Calculated properties

At the PET-OMat-S (machine-learned potential) level, Ge5SiC2 in R3m shows a formation energy per atom of 0.50 eV/atom.